Calculated properties

Crystal	System	Method	Remark	Intrinsic coercive field from the path's steepest slope (forward) [MV/cm]	Intrinsic coercive field from the path's steepest slope (backward) [MV/cm]
GaN (wurtzite), In content 16.7% of cation sites	(0001) film with εxx = εyy = +3% in the film plane, one Ga40In8N48 SQS supercell, all dipoles reversed together via the layered hexagonal structure	DFT (LDA)	the same calculation in r2SCAN+rVV10 missed its lab check; real films switch at far lower fields	33.5	33.4
Pca2₁ ZrO2 with Sc on 12.5% and W on 6.25% of the cation sites	stress-free, one Zr26Sc4W2O64 SQS, homogeneous ferroelectric reversal, oxygen shifting across the cation planes via the Pbcm phase	r²SCAN+rVV10	this method missed its lab check; real films switch at far lower fields	14.9	15.1